Q: What does rSCAN give for ZrSiGe₂ (Pmm2) (remark: doubtful: it includes the strain energy of another functional's geometry)?
A: The formation energy is 0.28 eV/atom.

Task: estimate the PBE result for GaB₃N₂P₂ (P3m1) (remark: doubtful: it includes the strain energy of another functional's geometry).
Answer: formation energy -0.28 eV/atom

Q: What does PBE give for BaFe₂PbO₆ (P4/mmm)?
A: The formation energy is -1.52 eV/atom.

Task: estimate the r2SCAN+rVV10 result for In₂NAs (Cm) (remark: doubtful: it includes the strain energy of another functional's geometry).
Answer: formation energy -0.08 eV/atom

Q: What does MACE-MPA-0+D3(BJ) (machine-learned potential) give for Zn2SSe (I212121)?
A: The formation energy is -0.77 eV/atom.

Task: estimate the RPBE result for Bi2ScAlO6 (R3) (remark: doubtful: it includes the strain energy of another functional's geometry).
Answer: formation energy -2.00 eV/atom

Task: estimate the PBE result for In₂PN (P-4m2).
Answer: formation energy 0.08 eV/atom

Task: estimate the vdW-DF2 result for L12 TaIr3 (Pm-3m).
Answer: formation energy -0.66 eV/atom

Q: What does PET-OMat-S (machine-learned potential) give for wurtzite BP?
A: The formation energy is -0.41 eV/atom.
As measured, BP (cubic, F-43m) has a formation enthalpy of -115.5 kJ/mol (298 K).

Task: estimate the SevenNet-0 (machine-learned potential) result for LaScHf₂O₇ (C2/c) (C2 order with 33% unlike pairs).
Answer: formation energy -3.47 eV/atom

Q: What does PBEsol give for PbCdSSe (P3m1)?
A: The formation energy is -0.42 eV/atom.

Task: estimate the PBE result for SnO₂ (I-4).
Answer: formation energy -1.24 eV/atom
In experiments on SnO2 (cassiterite, P42/mnm), the formation enthalpy is -577.63 kJ/mol (298 K).